HISS run on C8H16N2O8S2 [P-1], -0.5% uniaxial strain along [001] (remark: doubtful) finished: directional harmonic mean hole mass ⟨1/mh*⟩⁻¹ = 8.174 m0
mBEEF run on wurtzite cadmium sulfide, +0.5% uniaxial strain along [1-100] finished: directional harmonic mean hole mass ⟨1/mh*⟩⁻¹ = 0.435 m0, E(ε) − E(0) = 0.050 meV per atom, applied uniaxial stress (σ > 0 for tension) = 0.258 GPa; vs measured: unstrained CdS (wurtzite, P63mc): hole mass 0.8 m_e
r2SCAN-L run on Na2SiMoN4 [I-4] (remark: doubtful) finished: directional harmonic mean hole mass ⟨1/mh*⟩⁻¹ = 1.679 m0
GGA-PBEsol run on KAlTe2 [P4_2/m], +3% biaxial strain in the (001) plane finished: directional harmonic mean hole mass ⟨1/mh*⟩⁻¹ = 0.905 m0, E(ε) − E(0) = 2.095 meV per atom, average in-plane normal stress (+ tensile, − compressive) = 0.318 GPa
GGA-PBEsol run on ordered Cs0.5K1.5S [Ibam] (remark: doubtful) finished: directional harmonic mean hole mass ⟨1/mh*⟩⁻¹ = 3.767 m0
GLLB-SC run on C16H24B2P2 [P-1] (remark: doubtful) finished: directional harmonic mean hole mass ⟨1/mh*⟩⁻¹ = 2.708 m0
TASK run on C10ZnMn2O10 [P-1] finished: directional harmonic mean hole mass ⟨1/mh*⟩⁻¹ = 4.712 m0
rev-vdW-DF2 run on CdBi2S4 [R-3m], +1.5% uniaxial strain along [1-100], other dimensions held finished: directional harmonic mean hole mass ⟨1/mh*⟩⁻¹ = 1.076 m0, E(ε) − E(0) = 1.344 meV per atom, applied uniaxial stress (σ > 0 for tension) = 1.315 GPa
r2SCAN+rVV10 run on C13H12Cl2N2OZn [P-1] (remark: doubtful) finished: directional harmonic mean hole mass ⟨1/mh*⟩⁻¹ = 7.241 m0
TASK run on zinc-blende beryllium selenide [F-43m], -1% biaxial strain in the (111) plane finished: directional harmonic mean hole mass ⟨1/mh*⟩⁻¹ = 0.381 m0
GGA-PBEsol run on ZnHfO3 [R-3], at 6 GPa (remark: doubtful) finished: directional harmonic mean hole mass ⟨1/mh*⟩⁻¹ = 1.549 m0
optB88-vdW run on NaHg2GaS4 [Ama2] (remark: doubtful) finished: directional harmonic mean hole mass ⟨1/mh*⟩⁻¹ = 0.561 m0
LDA run on CaInAlSe4 [I-4] (remark: doubtful: it relaxed to a cell whose proportions differ from the given one's by over 8%) finished: directional harmonic mean hole mass ⟨1/mh*⟩⁻¹ = 1.002 m0
AM05 run on wurtzite zinc telluride, +3% biaxial strain in the (11-20) plane, other dimensions held finished: directional harmonic mean hole mass ⟨1/mh*⟩⁻¹ = 0.186 m0; vs measured: unstrained ZnTe (zincblende, F-43m): hole mass 0.6 m_e
rVV10 run on C15H7Cl2N4O2 [P2_1/c] (remark: doubtful: the gap is so narrow that the bands may be inverted) finished: directional harmonic mean hole mass ⟨1/mh*⟩⁻¹ = 1.034 m0
LDA run on CsSbTe2 [R3m], +2.4% shear strain between [0001] and [11-20] (remark: doubtful) finished: directional harmonic mean hole mass ⟨1/mh*⟩⁻¹ = 1.364 m0
r2SCAN+D3(BJ) run on C8H8BrNSe2 [P2_1] (remark: doubtful) finished: directional harmonic mean hole mass ⟨1/mh*⟩⁻¹ = 4.541 m0
GLLB-SC run on Li2HgGeS2Se2 [Fmm2], -1% biaxial strain in the (001) plane (remark: doubtful) finished: directional harmonic mean hole mass ⟨1/mh*⟩⁻¹ = 1.095 m0
MGGAC run on MgNa2SnTe4 [I-4] finished: directional harmonic mean hole mass ⟨1/mh*⟩⁻¹ = 0.648 m0
GGA-PBEsol run on Sr2Ca2SiGe [Imma], +1.5% biaxial strain in the (001) plane finished: directional harmonic mean hole mass ⟨1/mh*⟩⁻¹ = 0.324 m0, E(ε) − E(0) = 1.886 meV per atom, average in-plane normal stress (+ tensile, − compressive) = 0.683 GPa
GGA-PBEsol run on MgCd5S5Se [P3m1] finished: directional harmonic mean hole mass ⟨1/mh*⟩⁻¹ = 0.375 m0
GGA-PBEsol run on fergusonite yttrium niobate, +3.38% shear strain between [100] and [010] finished: directional harmonic mean hole mass ⟨1/mh*⟩⁻¹ = 1.791 m0, E(ε) − E(0) = 2.701 meV per atom, shear stress = 2.083 GPa
r²SCAN run on BaSrSn2Cl12 [R-3m] finished: directional harmonic mean hole mass ⟨1/mh*⟩⁻¹ = 2.832 m0
r2SCAN+rVV10 run on Ti2SnPtS8 [P3m1] finished: directional harmonic mean hole mass ⟨1/mh*⟩⁻¹ = 2.041 m0
LDA run on KAgCdS2 [P2/c] finished: directional harmonic mean hole mass ⟨1/mh*⟩⁻¹ = 0.982 m0
GGA-PBEsol run on HP-clinoenstatite magnesium metasilicate, +1% biaxial strain in the (100) plane (remark: doubtful) finished: directional harmonic mean hole mass ⟨1/mh*⟩⁻¹ = 2.697 m0
r2SCAN+rVV10 run on C22Cl14 [C2/m] finished: directional harmonic mean hole mass ⟨1/mh*⟩⁻¹ = 0.887 m0
r²SCAN run on GeSeO [P3_1] finished: directional harmonic mean hole mass ⟨1/mh*⟩⁻¹ = 1.009 m0, GH = 20.56 GPa, aggregate Young's modulus Y (VRH) = 51.87 GPa, elastic stiffness c11 = 52.92 GPa, elastic stiffness c12 = 22.34 GPa
r2SCAN+rVV10 run on Mg2MnBr6 [R-3] (remark: doubtful) finished: directional harmonic mean hole mass ⟨1/mh*⟩⁻¹ = 3.185 m0
r²SCAN run on MgGaScSe2STe [P1] finished: directional harmonic mean hole mass ⟨1/mh*⟩⁻¹ = 1.058 m0
r²SCAN run on ScWN3 [C2/m], on the lattice of YWN3 (remark: doubtful) finished: directional harmonic mean hole mass ⟨1/mh*⟩⁻¹ = 1.263 m0
HSE06+D3(BJ) run on alpha-nitrogen [Pa-3], -1.2% uniaxial strain along [110] (remark: doubtful) finished: directional harmonic mean hole mass ⟨1/mh*⟩⁻¹ = 8.194 m0